compound & case & method & remark & result \\
\hline
underdense amorphous InGaZnO$_{4}$ of density 5.24 g/cm³ & Ga atom (bonded to 4 O; 3.48 Å from the defect) at interstitial H (charge +1; as a hydroxyl; nearest metals Zn at 2.4 Å, Zn at 2.5 Å, In at 2.7 Å, Ga at 3.5 Å and In at 3.6 Å) & LAK on r2SCAN geometries & such values missed their lab check; a learned potential made the glass & quadrupole coupling C_Q of ⁷¹Ga 21.5 MHz \\
a-Ga$_{2}$O$_{3}$ & Ga atom (bonded to 4 O; 3.91 Å from the defect) at an O vacancy holding one H (charge +1; as H on metal; the missing O was bonded to 3 Ga; nearest metals Ga at 1.7 Å, Ga at 1.9 Å, Ga at 2.1 Å, Ga at 3.3 Å and Ga at 3.4 Å) & LAK on r2SCAN geometries & such values missed their lab check; a learned potential made the glass & quadrupole coupling C_Q of ⁷¹Ga 9.6 MHz \\
amorphous oxide with a metal composition of In:Ga:Zn = 1:4:1 & Ga atom (bonded to 4 O; 3.90 Å from the defect) (the lower in coupling of 2 such) at an O vacancy holding one H (charge -1; as H on metal; the missing O was bonded to 3 Ga; nearest metals Ga at 1.5 Å, Ga at 1.6 Å, Ga at 2.1 Å, Ga at 2.7 Å and Ga at 3.4 Å) & HSE06 on r2SCAN geometries & such values missed their lab check; a learned potential made the glass; metals trap two of the electrons, and in HSE06 such forms are almost never as stable as charge +1 & quadrupole coupling C_Q of ⁷¹Ga 17.6 MHz \\
amorphous oxide with a metal composition of In:Ga:Zn = 1:3:2 & Ga atom (bonded to 4 O; 3.85 Å from the defect) at an O vacancy holding one H (charge +1; as H on metal; the missing O was bonded to 1 In and 2 Ga; nearest metals Ga at 1.8 Å, In at 2.1 Å, Ga at 2.8 Å, Ga at 3.2 Å and Ga at 3.2 Å) & HSE06 on r2SCAN geometries & such values missed their lab check; a learned potential made the glass & quadrupole coupling C_Q of ⁷¹Ga 19.1 MHz \\
amorphous oxide with a metal composition of In:Ga:Zn = 4:2:3 & Ga atom (bonded to 5 O; 3.82 Å from the defect) at an O vacancy holding one H (charge +1; as H on metal; the missing O was bonded to 2 In and 1 Ga; nearest metals Ga at 1.6 Å, In at 2.1 Å, In at 2.9 Å, In at 3.1 Å and Ga at 3.2 Å) & DFT-r2SCAN & such values missed their lab check; a learned potential made the glass & quadrupole coupling C_Q of ⁷¹Ga -19.1 MHz; field-gradient asymmetry η 0.66 \\
amorphous oxide with a metal composition of In:Ga:Zn = 1:1:2 & Ga atom (bonded to 4 O at 1.84 to 1.88 Å), quenched structure 4, no defects & LAK on r2SCAN geometries & such values missed their lab check; a learned potential made the glass & quadrupole coupling C_Q of ⁷¹Ga -10.7 MHz \\
amorphous oxide with a metal composition of In:Ga:Zn = 2:1:1 & Ga atom (bonded to 4 O; 2.65 Å from the defect) at an O vacancy (charge +2; the missing O was bonded to 2 In and 1 Ga; nearest metals In at 2.2 Å, Ga at 2.7 Å, Zn at 2.7 Å, In at 2.7 Å and Zn at 3.0 Å) & LAK on r2SCAN geometries & such values missed their lab check; a learned potential made the glass & quadrupole coupling C_Q of ⁷¹Ga -27.8 MHz \\